Task: estimate the DFT (r2SCAN) result for Zr$_5$InSn$_3$ intermetallic (space group No. 193).
Answer: spectral reflectance R(λ) at 450 nm 45 %, spectral reflectance R(λ) at 550 nm 48 %, spectral reflectance R(λ) at 633 nm 52 % and spectral reflectance R(λ) at 650 nm 53 %

Task: estimate the DFT (r2SCAN) result for ZrOsGe (zirconium osmium germanide) (space group No. 189).
Answer: spectral reflectance R(λ) at 450 nm 53 %, spectral reflectance R(λ) at 550 nm 50 %, spectral reflectance R(λ) at 633 nm 47 % and spectral reflectance R(λ) at 650 nm 45 %

Task: estimate the DFT (r2SCAN) result for Sr$_2$Cu$_3$ZnAs$_4$ (strontium copper zinc arsenide) (space group No. 115).
Answer: spectral reflectance R(λ) at 450 nm 42 %, spectral reflectance R(λ) at 550 nm 39 %, spectral reflectance R(λ) at 633 nm 34 % and spectral reflectance R(λ) at 650 nm 33 %

Task: estimate the DFT (r2SCAN) result for W$_3$MnB$_4$ (tungsten manganese boride) (space group No. 25).
Answer: spectral reflectance R(λ) at 450 nm 53 %, spectral reflectance R(λ) at 550 nm 55 %, spectral reflectance R(λ) at 633 nm 57 % and spectral reflectance R(λ) at 650 nm 57 %

Task: estimate the DFT (r2SCAN) result for Y2Au8Ga (space group Immm).
Answer: spectral reflectance R(λ) at 450 nm 57 %, spectral reflectance R(λ) at 550 nm 63 %, spectral reflectance R(λ) at 633 nm 65 % and spectral reflectance R(λ) at 650 nm 65 %

Q: What does DFT (r2SCAN) give for PdZn$_{11}$In intermetallic (space group No. 12)?
A: The spectral reflectance R(λ) at 450 nm is 80 %, the spectral reflectance R(λ) at 550 nm is 80 %, the spectral reflectance R(λ) at 633 nm is 79 % and the spectral reflectance R(λ) at 650 nm is 79 %.

Q: What does DFT (r2SCAN) give for Ca$_3$Au$_4$Zn$_2$Sn$_2$ intermetallic (space group No. 164)?
A: The spectral reflectance R(λ) at 450 nm is 52 %, the spectral reflectance R(λ) at 550 nm is 60 %, the spectral reflectance R(λ) at 633 nm is 66 % and the spectral reflectance R(λ) at 650 nm is 67 %.

Task: estimate the DFT (r2SCAN) result for Lu3Rh9Sn3Si2 (space group P-62m).
Answer: spectral reflectance R(λ) at 450 nm 49 %, spectral reflectance R(λ) at 550 nm 53 %, spectral reflectance R(λ) at 633 nm 55 % and spectral reflectance R(λ) at 650 nm 55 %